Calculated properties

formula; space group; system; theory; remark; top optical phonon [cm⁻¹]
CoSbZr; F-43m; in the ZrCoBi lattice; DFT (LDA); without LO-TO splitting; 219